compound  symmetry  theory  result
La8Cu2In  C2/m  DFT (r2SCAN)  mean La Bader volume 30.2 Å^3; mean Cu Bader volume 28.6 Å^3; mean In Bader volume 41.8 Å^3
Sc2Rh3Ge5  Cmc21  DFT (r2SCAN)  mean Sc Bader volume 11.1 Å^3; mean Rh Bader volume 19.3 Å^3; mean Ge Bader volume 16.9 Å^3